Neutral V$_{\mathrm{Ir}}$ (site 3 of 3) in orthorhombic Hf$_{2}$Ir$_{5}$Pt [Pbam] (periodic cell with 32 atoms) was studied in MS-PBEl, where its density of states within about 0.4 eV of the Fermi level equals 0.656 states/eV per atom. Within HISS, trigonal TiNiAl$_{2}$(11-20) [P3m1] (9.8 Å thick) (remark: doubtful: it includes the strain energy of another functional's geometry) is found to have a surface energy of 1.6 J/m2. tetragonal CaMnRhP$_{2}$ [I-4m2] was studied in HSE06, where its calculated band gap equals 0.0 eV. Within HSE06, the (100) facet of tetragonal NpAs$_{2}$ (neptunium diarsenide) [P4/nmm] (9.8 Å thick) is found to have a work function of 4.1 eV. Within HISS, Li$_{\mathrm{Mg}}$ in orthorhombic Ca$_{3}$MgO$_{4}$ [Pmmm] (1 out of 4) (remark: doubtful) is found to have a net spin moment of the cell of 1 μB. Within HSE06, Ir$_{\mathrm{Co}}$ in rhombohedral MoRu$_{10}$Co [R-3] (1 out of 4) is found to have a substitution energy of -1.5 eV. orthorhombic SrZnGa$_{3}$ [Fmm2] was studied in vdW-DF3-opt1, where its density of states within about 0.4 eV of the Fermi level equals 0.324 states/eV per atom. monoclinic MgHgZnTe$_{3}$ [Cm] was studied in BEEF-vdW, where its mean electron effective mass equals 0.08 m_e. Within r²SCAN+rVV10, monoclinic MgLu$_{2}$TiO$_{6}$(010) [P2$_{1}$/c] (8.3 Å thick) is found to have an ionization energy of 6.2 eV. A thin (110)-oriented layer of ordered In$_{0.5}$Ga$_{0.5}$As (thickness ~8 Å, P replacing the outermost As atoms) was studied in HSE06, where its ionization energy equals 5.5 eV. Within r2SCAN, NaP3O8 [C2/m] is found to have a calculated band gap of 5.4 eV. Neutral Ga$_{\mathrm{Zn}}$ in rhombohedral Ca$_{2}$LaZn$_{2}$Ga$_{2}$ [R-3m] (periodic cell with 28 atoms) was studied in optPBE-vdW, where its density of states within about 0.4 eV of the Fermi level equals 0.595 states/eV per atom. tetragonal YBiSe [P4/nmm] was studied in PBEsol, where its volume equals 26 Å³/atom. Within HSE06, tetragonal Zr$_{4}$CuNi [I422] is found to have a volume of 19 Å³/atom. orthorhombic Nb$_{3}$CN$_{2}$(001) [Immm] (9.4 Å thick) was studied in PBEsol, where its work function equals 3.5 eV. Neutral V$_{\mathrm{Ga}}$ in tetragonal ordered MgIn$_{0.5}$Ga$_{0.5}$ [P4/mmm] (periodic cell with 32 atoms) was studied in revTPSS, where its density of states within about 0.4 eV of the Fermi level equals 0.401 states/eV per atom. tetragonal MgPt$_{5}$Pd$_{2}$ [I4/mmm] was studied in PBEsol, where its volume equals 15 Å³/atom. Within MACE-MPA-0 (machine-learned potential), Sc3Zr3MnBi2 [P-62m] is found to have a volume of 23 Å³/atom. orthorhombic CoPd$_{2}$Ni$_{5}$ [Immm] was studied in BEEF-vdW (remark: doubtful: it includes the strain energy of another functional's geometry), where its formation energy equals 0.1 eV/atom. The (010) surface of SrPt2InSb [P21/m] (4.5 Å film) was studied in PBEsol, where its density of states within about 0.2 eV of the Fermi level equals 0.470 states/eV per atom. Within HSE06, the (100) surface of NiTa2O6 [P42/mnm] (4.7 Å film) is found to have a calculated band gap of 4.3 eV. monoclinic Ca$_{2}$Ir$_{2}$InSn$_{3}$ [Cm] was studied in SOGGA, where its density of states within about 0.2 eV of the Fermi level equals 0.405 states/eV per atom. rhombohedral La$_{2}$YSc(11-20) [R3m] (7.0 Å thick) was studied in r2SCAN, where its mean distance to the nearest neighbour equals 3.357 Å, its distance between the film's outermost nuclei equals 5.816 Å and its shortest distance between two atoms equals 3.171 Å. Within BEEF-vdW, PuPt2 [Fd-3m] is found to have a density of states within about 0.4 eV of the Fermi level of 2.179 states/eV per atom, a spin polarisation near the Fermi level of 77.14 % and a largest spin moment on one atom of 5.277 μB. The (110) surface of LaSc5Zn4 [P4/mmm] (4.7 Å film) was studied in HSE06, where its calculated band gap equals 0.0 eV. Within PBEsol, rhombohedral Mg$_{3}$ZnV$_{2}$O$_{8}$ [R-3m] is found to have a largest spin moment on one atom of 0.959 μB and an energy of mixing from Mg2VO4 and Zn2VO4 in the Fd-3m structure of -5.212 meV/atom. Within PBEsol, P$_{\mathrm{Se}}$ in tetragonal ZrGaSe [P4/nmm] (1 out of 8) is found to have a substitution energy of 0.6 eV. tetragonal ordered Cs$_{0.5}$Li$_{0.5}$I [P4/nmm] was studied in PBEsol (remark: without LO-TO splitting), where its highest zone-center phonon frequency equals 330 cm-1. Ti$_{\mathrm{Zr}}$ in monoclinic CaY$_{2}$ZrP$_{4}$ [P2/m] (1 out of 4) was studied in r2SCAN, where its lattice constant a equals 6.788 Å, its lattice constant b equals 3.941 Å, its lattice constant c equals 6.880 Å, its mean distance from the doped site to its 6 nearest neighbours equals 2.650 Å and its change in volume per atom equals -0.969 %. tetragonal TaPd$_{2}$Zn [P4/mmm] was studied in r2SCAN, where its volume equals 15 Å³/atom. rhombohedral LaCr$_{4}$Se$_{8}$ [R-3m] was studied in PBEsol, where its lattice constant a equals 7.211 Å and its lattice constant c equals 20.23 Å. monoclinic NaTaBr$_{6}$ [C2/m] was studied in rVV10, where its volume equals 31 Å³/atom.